Calculated properties

BaSe₂F₁₀ in C2/c by r²SCAN+rVV10 and r²SCAN => strongest IR peak position 334 cm⁻¹, infrared intensity IIR of the strongest IR-active phonon 898 km/mol, total infrared absorption intensity 4237 km/mol, highest polar LO phonon frequency 662 cm⁻¹
Ca₅(BO₃)₃F in Cm by r2SCAN => max. EO coefficient rij 1.79 pm/V, largest product of the cubed refractive index and the Pockels coefficient 8.63 pm/V, maximum electro-optic figure of merit n³r/ε (ε along the field) 0.97 pm/V
Cu₂ZnGeTeS₃ in Cm, at 300 K by r2SCAN => lattice contribution to the thermal conductivity parallel to a 7.2 W/(m·K), lattice thermal conductivity κl in the b direction 5.8 W/(m·K), κL along c 6.5 W/(m·K)
HgZnS₂ in Cm, n-type carriers by HSE06 with spin–orbit coupling => S (900 K, doping 1e+18 cm⁻³) -396 μV/K, S (900 K, doping 1e+19 cm⁻³) -209 μV/K, S (900 K, doping 1e+20 cm⁻³) -74 μV/K
KSmP₂S₆ in P2₁ by r2SCAN => enthalpy of formation -1.15 eV/atom
InGaTiF6 in C2 by r²SCAN+U+rVV10 => average volume per atom 17.4 Å³ per atom
KMnPO3F3 in P21/c, at 300 K by r²SCAN+U => phonon frequency below which 50% of the heat is carried 53 cm⁻¹, phonon frequency below which 90% of the heat is carried 333 cm⁻¹
Ta4Nb4Ru in I4/mmm by PBEsol with spin–orbit coupling => ΔSC 0.44 meV, relative variation of the superconducting energy gap Δ 37 %, London length λL 45 nm, coherence length 140 nm, phonon-enhanced Sommerfeld coefficient 33 mJ/(K² mol of formula units), N_↑(EF) + N_↓(EF) 0.96 per eV per atom
BaCaMgBi₂ in Cmc2₁, at 300 K by r²SCAN+rVV10 => lattice contribution to the thermal conductivity parallel to a 2.5 W/(m·K), lattice thermal conductivity κl in the b direction 1.8 W/(m·K), κL along c 1.5 W/(m·K)
NaLa(CO₃)₂ in Pmc2₁ by r2SCAN => electron–LO-phonon coupling constant αe 10.4, Fröhlich α (holes) 7.48, effective LO phonon energy ħω_LO 53 meV
W₃MoSe₄S₄ in P3m1, at 300 K by r²SCAN+rVV10 => phonon frequency below which 50% of the heat is carried 89 cm⁻¹, phonon frequency below which 90% of the heat is carried 133 cm⁻¹
CBTS (BaCu₂SnS₄) in P3₁21 by r2SCAN => effective LO phonon energy ħω_LO 27 meV